DFT results

With r2SCAN with HSE06 band edges, we obtain for a H interstitial (Hᵢ) in ordered Mg₀.₅Zn₀.₅Se₀.₅S₀.₅ (#160) (in the growth that favours it most) a formation energy with Fermi level in mid gap of 2.01 eV.